Calculated properties

crystal & space group & case & theory & remark & result \\
\hline
Mn-Co compound MnCo & Pm$\bar{3}$m, no. 221 & +1.5% [001] uniaxial strain & WC & - & D(E) averaged from about 0.2 eV below to about 0.2 eV above E$_F$ 0.888 states/eV per atom; Fermi-surface average of v$_F$ 3.215 10⁵ m/s; DOS spin polarization near E$_F$ 81.18 %; largest local magnetic moment (spin contribution) 2.691 Bohr magnetons \\
Sn2Pd2Nd & I4/mmm, no. 139 & [100] axis strained uniaxially by -3% & PBEsol+SOC & doubtful & D(E) averaged from about 0.2 eV below to about 0.2 eV above E$_F$ 1.536 states/eV per atom \\
Ba-Ag-Cu compound BaAgCu$_2$ & R$\bar{3}$m, no. 166 & - & HISS & - & D(E) averaged from about 0.2 eV below to about 0.2 eV above E$_F$ 0.322 states/eV per atom; Fermi-surface average of v$_F$ 6.875 10⁵ m/s \\
Ba$_3$GeO & Pm$\bar{3}$m, no. 221 & - & HSE06 & without LO-TO splitting & ω$_{max}$(Γ) 185 cm⁻¹ \\
Co-Ru-Cu-Al compound CoRuCuAl$_2$ & P4mm, no. 99 & +3.6% [001]/[100] shear strain & r2SCAN & - & ⟨d$_{NN}$⟩ 2.468 Å; shortest Cu–neighbor distance in the first coordination shell 2.468 Å; maximum distance from Cu to its first-shell neighbors 3.147 Å \\
In$_3$Ag$_2$Co$_2$Sb$_3$ (indium silver cobalt antimonide) & P3m1, no. 156 & external pressure of 4 GPa & OFR2 & - & theoretical E$_{gap}$ 0.00 eV \\
CuAu-ordered In$_{0.5}$Al$_{0.5}$As & P$\bar{4}$m2, no. 115 & external pressure of 2 GPa & MACE-MPA-0 (machine-learned potential) & - & average volume per atom 25.6 Å³ per atom \\
Np$_2$S$_5$ (neptunium sulfide) & P4$_2$/nmc, no. 137 & - & PET-OMat-S (machine-learned potential) & - & C$_{44}$ 22.72 GPa; Poisson's ratio (Voigt–Reuss–Hill average) 0.319; aggregate compressional wave velocity V$_P$ 3.962 km/s; polycrystalline transverse sound velocity 2.042 km/s; elastic Debye temperature θ$_D$ 253.1 K \\
Ir-Sn-Pb compound Ir$_2$SnPb$_7$ & Cm, no. 8 & (001) biaxial strain, ε = +1.5% & PET-OMat-S (machine-learned potential) & - & average volume per atom 27.3 Å³ per atom \\
MnVO$_4$ (manganese vanadium oxide) & Pmc2$_1$, no. 26 & - & PBEsol & - & net magnetic moment μ 0.64 μ_B/atom \\
Fe$_2$AlB$_2$ (iron aluminum boride) & Cmmm, no. 65 & (001) plane strained biaxially by +2.4%, remaining dimensions unchanged & CHGNet 0.3.0 (machine-learned potential) & - & E$_{strain}$ 11.59 meV atom⁻¹; avg. in-plane stress (+ = tension) 8.214 GPa \\
Ni2AuCuIn2 & P3m1 & - & vdW-DF & - & D(E) averaged from about 0.2 eV below to about 0.2 eV above E$_F$ 0.471 states/eV per atom \\
W$_3$VSe$_8$ (tungsten vanadium selenide) & P$\bar{6}$m2, no. 187 & (10$\bar{1}$0) biaxial strain, ε = +1.6% & LDA & - & D(E) averaged from about 0.4 eV below to about 0.4 eV above E$_F$ 0.239 states/eV per atom; DOS spin polarization near E$_F$ -6.80 %; largest local magnetic moment (spin contribution) 0.719 Bohr magnetons \\
spinel Li$_2$MoO$_4$ & - & - & SevenNet-l3i5 (machine-learned potential) & - & lowest q = 0 optical phonon frequency ν$_{opt}$ (minus sign if imaginary) 108.9 cm⁻¹ \\
Cr2B & I4/mcm & +1% uniaxial strain along [001] & PBEsol+DMFT & - & largest paramagnetic-state d-shell local moment at long times 0.211 Bohr magnetons; maximum instantaneous local moment of a d shell 1.914 Bohr magnetons; ratio of the quasiparticle effective mass to the band mass 1.249 \\
C$_2$F$_6$S$_2$Se$_6$Zn & R$\bar{3}$, no. 148 & - & rev-vdW-DF2 & - & average volume per atom 20.0 Å³ per atom \\
C40 Si$_2$Ta & - & (0001) biaxial strain, ε = +1.5% & CHGNet 0.3.0 (machine-learned potential) & - & E$_{strain}$ 3.064 meV atom⁻¹; avg. in-plane stress (+ = tension) 2.316 GPa \\
Y-Zr-Co compound YZr$_2$Co$_3$ & P4/mmm, no. 123 & - & EV93 & - & DOS spin polarization near E$_F$ 43.09 % \\
Ni-Pt-Au-Ag compound NiPtAu$_2$Ag$_4$ & Pm, no. 6 & (001) biaxial strain, ε = -1.5% & PBEsol & - & D(E) averaged from about 0.2 eV below to about 0.2 eV above E$_F$ 0.461 states/eV per atom; E$_{strain}$ 6.511 meV atom⁻¹; avg. in-plane stress (+ = tension) -4.598 GPa \\
NbSeSH & R3m & - & r2SCAN & - & m$_e$* 0.67 mₑ \\
S$_2$Sc$_2$Te & Immm, no. 71 & (001) biaxial strain, ε = +1.5% & HSE06 & - & average volume per atom 25.6 Å³ per atom \\
C$_{12}$H$_4$F$_4$Br$_2$O$_2$ & P$\bar{1}$, no. 2 & - & PET-MAD-S 1.6+D3(BJ) (machine-learned potential) & without LO-TO splitting & ω$_{max}$(Γ) 3211 cm⁻¹ \\
Al$_3$In$_4$NP$_6$ & R3m, no. 160 & - & r2SCAN & - & density 4.010 g/cc; ⟨d$_{NN}$⟩ 2.364 Å; a 3.951 Å; c-axis length 68.02 Å; ⟨d⟩ from the P site to its 4 NNs 2.446 Å \\
TiW$_4$Se$_{10}$ (titanium tungsten selenide) & P$\bar{3}$m1, no. 164 & - & rev-vdW-DF2 & - & formation energy from the elements -0.46 eV atom⁻¹ \\